Compound, Space group, Method, Remark, Excess enthalpy over a mechanical mixture of P4/nmm ScNbGe and P4/nmm ScNbSn [meV atom⁻¹]
GeNb₄Sc₄Sn₃, "I4mm, no. 107", DFT-PBEsol, doubtful: the cell and its end members may not have kept one structure, 13.89